r²SCAN ΔSCF on r²SCAN+rVV10 geometries gives a C atom (in a molecule with no bond to the surface; bonded to N and 2 C; C-N 1.36 Å, C-C 1.40 to 1.41 Å) of intact adsorbed benzotriazole on hydroxylated α-Al2O3(0001), with 15.3 bridging OH per nm² (coverage 0.73 per nm²) (remark: its lab check passed, but had no case like this) a binding energy Eb of the carbon 1s level with respect to the vacuum level of the surface without adsorbates (calibrated to one measured line) of 290.46 eV.
r²SCAN ΔSCF on r²SCAN+rVV10 geometries predicts that a C atom (bonded to 3 H and O; one of 5 alike) of intact adsorbed Ta(OMe)5 on silanol-terminated SiO2 (α-cristobalite, (101) face) with 4.9 single ≡Si–OH sites per nm² (0.61 nm⁻² coverage) (remark: its lab check passed, but had no case like this) has a binding energy Eb of the carbon 1s level with respect to the vacuum level of the surface without adsorbates (calibrated to one measured line) of 291.59 eV.
PBEsol ΔSCF on r²SCAN+rVV10 geometries predicts that a C atom (bonded to H, 2 C and Pt; one of 4 alike) of intact adsorbed Pt(MeCp)Me3 on clean m-HfO2(-111) (0.76 nm⁻² coverage) (remark: its lab check passed, but had no case like this) has a binding energy Eb of the carbon 1s level with respect to the vacuum level of the surface without adsorbates (calibrated to one measured line) of 290.16 eV.
r²SCAN ΔSCF on r²SCAN+rVV10 geometries gives a C atom (bonded to O and Co; one of 6 alike) of intact adsorbed dicobalt hexacarbonyl tert-butylacetylene on hydroxylated m-ZrO2(-111) at a bridging OH coverage of 4.5 nm⁻² (0.75 nm⁻² coverage) (remark: its lab check passed, but had no case like this; at best metastable, as a reacted form is lower; less sure, as electrons probably drifted into a level that the hole pulls down) a binding energy Eb of the carbon 1s level with respect to the vacuum level of the surface without adsorbates (calibrated to one measured line) of 292.49 eV.